First-principles data

Formula & Symmetry & Theory & Enthalpy of formation [eV atom⁻¹] \\
\hline
Fe$_{8}$CuBa$_{7}$As$_{16}$O$_{44}$ & Pm, No. 6 & hybrid DFT (HSE06) & -1.78 \\